First-principles data

Within DFT-r2SCAN, CaMg<sub>4</sub>Ga<sub>2</sub> (space group P4<sub>2</sub>/mnm) is found to have an interband ε2 (3 eV) of 11 and an interband ε2 (5 eV) of 3.2.
In<sub>8</sub>Bi<sub>3</sub> (space group C2/m) was studied in r2SCAN+rVV10, where its states at the Fermi level equals 0.47 per eV per atom.
Within DFT-r2SCAN, ScMgPdPt (space group F-43m) is found to have an elastic constant (C11) of 147 GPa, an elastic constant (C12) of 117 GPa and an elastic constant (C44) of 54.4 GPa.
Within r2SCAN+rVV10, Ti2Te3 (space group R-3c) is found to have a magnetisation of 0.18 T and a spin polarisation at Fermi level of 97 %.